When the reaction [I]* + HfCl4 → Cl* + [I]HfCl3* at a full inhibitor layer of iodoethane (bound by EtI → C2H5* + I*; 1.7 per nm²), less one molecule per cell, on amorphous HfO₂ with 6.7 OH per 100 Å² of surface (1.19 nm² cell) is calculated with HSE06-D3(BJ)//r2SCAN+rVV10 (remark: not checked against measurements; in the adsorbed product the ligand only bridges to the surface; one patch of a glass that a learned potential made), the ΔE_rxn (separated reactants → adsorbed products) is -2.08 eV.
When Be on Si's site in 4H-SiC (P63mc) (on the hexagonal site of Si, net spin 2 μB at charge 0 and 1 μB at charge -1) is calculated with DD-r2SCAN (remark: the spin is unsure), the mass-weighted displacement ΔQ between charge states 0 and -1 is 1.02 amu^½ Å and the largest atomic displacement between the 0 and -1 charge states is 0.23 angstrom.
We ran PBE0-D3(BJ)//ωB97X-D3(BJ) on the gas-phase dissociative electron attachment e⁻ + ZrF4(OMe2) → ZrF4⁻ + Me2O (remark: not checked against measurements) and found that its thermochemical threshold E_th(0 K) is 0.23 eV.
When F substitutional at the S site of freestanding single-layer 1T-HfS₂ is calculated with r2SCAN+rVV10, the stable charge state at midgap Fermi level is 1 e.
When SiH₂F* → SiH₂* + F* on Mo(321) is calculated with RPBE//rev-vdW-DF2, the activation barrier relative to the adsorbed reactant is 0.71 eV.
We ran HSE06 hybrid DFT on a Ge_N center in aluminum nitride (AlN) (charge +2, spin 3/2, about C3v symmetry, nucleus: N with 4 Al at 1.86 to 1.90 Å, 2.96 Å from the atom with the most spin, mean of 3 alike) and found that its integrated p spin density inside the atomic PAW sphere is 0.067 electrons.
When the Zn_Si-Cuᵢ associate in Si (charge -1, atom: Zn with 4 Si at 2.27 to 2.44 Å and 1 Cu at 2.30 Å, part of the defect) is calculated with PBEsol ΔSCF on r2SCAN geometries (remark: such values missed their lab check, which had only other elements; one k-point can split like atoms by about 0.3 eV), the Zn 2p BE shift referenced to the zinc-on-silicon defect with charge -2 is 0.65 eV.
We ran rev-vdW-DF2 on RuF₅* + AlH₂* → RuF₄* + AlH₂F* on Ru(0001) (remark: this method puts whole depositions too far uphill) and found that its reaction energy at infinite separation of the adsorbed species is -2.19 eV.
When wurtzite-structure Ga₀.₇₅Sc₀.₂₅N with 4.17% of its cation sites occupied by B (stress-free, one quasi-random Ga34Sc12B2N48 cell, uniform polarization reversal through the layered hexagonal structure) is calculated with DFT-LDA, the ferroelectric polarization P_s along c, half of the total reversal 2P_s is 124.3 μC/cm2.
When an ordered monolayer of the phosphonic acid C18H39O3P (R-PO(OH)2 → RPO3* + H2, R = octadecyl) on clean TiN(100) (3.74 molecules per nm², 1 per cell) is calculated with optB88-vdW on rev-vdW-DF2 geometries (remark: not checked against measurements), the ΔE_rxn per molecule (vs uncoated surface + gas, negative if favourable) is -4.99 eV.
We ran one-shot HSE06 on r2SCAN+rVV10 orbitals and geometries on a slab model of the cubic ZrO₂ (100) surface (Fm-3m, free-standing, 5 cation layers) (bare, held to its symmetry) (remark: this method missed its lab check; keeps its phase only while its symmetry is held; the k-mesh can miss a band edge) and found that its ionization energy from the bulk VBM averaged over both surfaces is 8.61 eV.
When the gas-phase abstraction Pt(CH3)3Cp + H → Pt(CH2)(CH3)2Cp + H2 is calculated with ωB97X-D3(BJ), the Pt Hirshfeld charge (first product) is 0.50 e, the length of the new H-H bond in the second product is 0.76 angstrom and the order of the new H–H bond in the second reaction product from Mayer analysis is 1.00.